HSE06 on r2SCAN geometries gives the 24 In atoms in a-InGaZnO4 (no defects, quench #8) (remark: such values missed their lab check, which had only other elements; a learned potential made the glass) a mean size of the quadrupole coupling C_Q of ¹¹⁵In (over all) of 241 MHz, a mean size of the quadrupole coupling C_Q of ¹¹⁵In (over the 8 bonded to 5 O) of 289 MHz and a mean size of the quadrupole coupling C_Q of ¹¹⁵In (over the 15 bonded to 6 O) of 207 MHz.